Calculated properties

In2O3 in the Ia-3 structure with 1.56% substitution of In by La (4.8×10²⁰ cm⁻³), r2SCAN cell dimensions of the dopant-free crystal, periodic neutral dopants on 6-coordinate sites with O ligands, local point group 2, spin-orbit effects excluded | r2SCAN (remark: not checked against measurements; another form is close in energy, and other methods may prefer it) | theoretical gap between the doped cell's filled and empty bands (at the sampled k-points): 1.701 eV